Simulation summary

With r2SCAN+rVV10, we obtain for a top Ca atom (originally bonded to 7 F) carrying 2 CO on CaF2 (111) surface (surface unit cell of 1.52 nm²) (remark: a state may be metastable) a QTAIM charge of the Ca atom of 1.64 e, a Σq_Bader over the ligands of -0.04 e, a distance the Ca atom is displaced outwards of 1.55 Å, a smallest bond length linking the calcium atom to the surface of 2.09 Å and a number of bonds anchoring the calcium atom to the surface that remain of 4.